Computed values

1. trigonal Co$_{2}$AlSi$_{2}$ [No. 164], (11$\bar{2}$0) face, 5.8 Å thick layer: PBE electron work function 4.7 eV
2. r-BN [R3m], sheet, 1 layer: non-SCC DFTB+LJ (tight binding) m$_{e}$* 0.54 mₑ
3. Cu2AlSn [P-6m2], neutral Al vacancy, 32-atom cell, from the pure elements: LDA (remark: doubtful: it includes the strain energy of another functional's geometry) ΔE$_{f}$ 2.1 eV
4. ZrTiSi2 [Pmn21], (100) surface, 7.5 Å film: PBE average distance from each atom to its closest neighbor 2.506 Å, z$_{max}$ − z$_{min}$ of the slab's atomic positions 5.752 Å, smallest interatomic separation 2.385 Å
5. orthorhombic palladium monosilicide, (001) face, 15.2 Å thick layer: PBE electron work function 4.5 eV
6. TiW [Cmmm], (010) surface, 6.8 Å film: PBE D(E) averaged from about 0.2 eV below to about 0.2 eV above E$_{F}$ 1.630 states/eV per atom
7. orthorhombic NaLiMg$_{2}$F$_{6}$ [No. 38]: r2SCAN volume 10 Å³/atom
8. orthorhombic SnGe$_{3}$ [No. 31], (100) face, 6.3 Å slab, dangling bonds saturated with H: PBE γ (relative to bulk and molecular H$_{2}$) 0.360 J/m^2